{"compound": "amorphous SiO2 network averaging 1/6 OH group per Si atom (model stoichiometry Si36O75H6)", "system": "reaction Si-OH + H2S → Si-SH + H2O of one molecule with one Si-OH bond, at one 1.62 Å bond picked for a low product, with the attacked Si bonded to 4 O, and the leaving O to 1 H and 1 Si at an angle of 118° to the bond", "method": "transition-state theory on r2SCAN+rVV10", "remark": "not checked against measurements; the glass is a bond-switching model; no tunnelling or back reaction", "log10 of the prefactor in s⁻¹ (including the zero-point term, 900 °C)": 11.2}
{"compound": "monoclinic ZrO2", "space_group": "P21/c", "system": "Ga–Ta complex (Ga_Zr–Ta_Zr), in its lowest form at each charge", "method": "DFT-r2SCAN", "remark": "the supercell may bias an open shell's anisotropy; not checked against measurements", "slope of the formation energy with tensile biaxial strain in the (001) plane (charge -1, Fermi level at the valence band top) [meV/%]": 176, "slope of the formation energy with tensile strain under uniaxial stress along [100] (charge -1, Fermi level at the valence band top) [meV/%]": -17}
{"compound": "bare monoclinic-phase HfO2 (-111) substrate", "system": "C atom (bonded to 3 H and C; one of 2 alike) of intact adsorbed AlMe2(OiPr), coverage 0.76 per nm²", "method": "PBEsol ΔSCF on r2SCAN+rVV10 geometries", "remark": "its lab check passed, but had no case like this", "core-level C 1s binding energy (from the vacuum level of the adsorbate-free surface, calibrated to one measured line) [eV]": 289.90}
{"compound": "MoN (molybdenum nitride)", "space_group": "Pnma", "system": "diffusion of interstitial P, at rest P takes a site of N and pushes that atom out, in the fastest direction, along [001], under 1 bar each of PH3 and H2, as if the solution stayed dilute and no compound formed", "method": "r2SCAN+rVV10 + harmonic transition-state theory on rescaled r2SCAN geometries and vibrations", "remark": "not checked against measurements; the defect's cell may have distorted, which slightly raises its energy; the small cell strains the interstitial, raising its energy; the small cell strains the saddle, raising its energy; one saddle of the network is mostly a move of host atoms, with an assumed prefactor; a lower path may have been missed; reaching this path from the most stable site may cost more", "log10 of the permeability in atoms/(m s) (100 °C)": -81.3, "log10 of the permeability in atoms/(m s) (400 °C)": -34.9, "log10 of the permeability in atoms/(m s) (800 °C)": -13.3}
{"compound": "gaseous Y(iPr-fmd)3", "system": "name: tris(N,N'-diisopropylformamidinato)yttrium", "method": "ωB97M-V//ωB97X-D3(BJ)", "change in the cation's energy on relaxing from the neutral's geometry [eV]": -0.41}
{"compound": "Si(100)-(2×1), with one NH2 and one H on each dimer, and every NH2 on the same side of the row", "system": "band of the N-C stretch of CH2 bonded to C and N (mixed with the C-C stretch of CH3 bonded to C; wag of NH2 bonded to Hf and Si; the lower in wavenumber of 2 such; one mode per cell) at the reacting site after the step N-H* + Hf(NEtMe)4 → N-Hf(NEtMe)3* + HNEtMe, 1.2 nm² cell", "method": "DFT-PBEsol", "remark": "not checked against measurements; the product may have lower forms", "infrared intensity (per cell, field normal to the surface) [km/mol]": 10}
{"compound": "Sc", "space_group": "P63/mmc", "system": "cleavage fracture on (0001) planes, cut between atomic planes 2.59 Å apart", "method": "DFT-r2SCAN", "remark": "not checked against measurements; a lower, probably false magnetic state was set aside", "relaxed work of separation (both faces together, in the 1×1 cell) [J/m²]": 2.77, "rigid work of separation (both faces together, unrelaxed) [J/m²]": 2.79, "peak traction (in rigid separation) [GPa]": 11.5, "opening at the peak traction [Å]": 0.95, "rigid work of separation per broken bond [eV]": 0.56}
{"compound": "InGaZnO4 (indium gallium zinc oxide)", "space_group": "P2/m", "system": "Zn–vacancy complex (Zn_Ga–V_Ga), with its cations ordered, net spin 4 μB at charge +2 and 3 μB at charge +1", "method": "HISS", "remark": "the same atoms are lower as another defect; such values missed their lab check", "vertical emission energy if radiative (electron capture at charge +2) [eV]": 1.85, "vertical photoionization energy (hole release from charge +2) [eV]": 2.20}
{"compound": "V-substituted β-Ga2O3 (C2/m, V on Ga sites, V/(V+Ga) = 8.33 at.%, 3.2×10²¹ cm⁻³)", "system": "periodic array of neutral dopants, site beside 6 O, at the undoped r2SCAN lattice, no spin-orbit coupling", "method": "DFT-r2SCAN", "remark": "not checked against measurements", "band velocity relative to the undoped band's (corrected for the array's band folding, conduction band, at the level that one electron per dopant would reach)": 0.82, "spectral weight kept by the unfolded band (conduction band, at the level that one electron per dopant would reach) [%]": 80, "share of the band on V (conduction band, at the level that one electron per dopant would reach) [%]": 12, "share of the band on the replaced atom before doping (conduction band, at the level that one electron per dopant would reach) [%]": 4.0}
{"compound": "AlN(10-10) with all Al on-top sites singly occupied by NH2 and all N on-top sites by H", "system": "band of the N-H stretch of NH bonded to three Al (one mode per cell) at the reacting site before the step N-H* + N-Hf(NH2)3* → (N)2Hf(NH2)2* + NH3 (earlier: HfCl4 binds at N-H and loses Cl as HCl, then NH3 replaces the grafted group's Cl with NH2, releasing HCl (three times)), 0.9 nm² cell", "method": "rev-vdW-DF2", "harmonic wavenumber [cm-1]": 3312}
{"compound": "polar orthorhombic (Pca21) HfO2 with Be on 3.12% of the cation sites and compensating vacancies on 1.56% of the O sites", "system": "(001) film at 0% biaxial strain, one quasi-random Hf31BeO63 cell, uniform polarization reversal with oxygen crossing the cation planes, through Pbcm", "method": "DFT-r2SCAN", "remark": "not checked against measurements", "switching barrier [meV per formula unit]": 187.7, "energy of the reversed state relative to the start, with the dopants left in place [meV per formula unit]": 16.5, "spontaneous polarization (half the charge switched along c) [μC/cm²]": 71.7}
{"compound": "diamond (C)", "system": "Sn–H complex (Sn_C–H_i), in its lowest form at each charge", "method": "DFT-r2SCAN", "remark": "the pair may not be bound", "transition level above valence band (+1/0) [eV]": 2.18, "pressure coefficient of the transition level's height above the valence band (+1/0) [meV/GPa]": 16, "pressure coefficient of the transition level's depth below the conduction band (+1/0) [meV/GPa]": -10}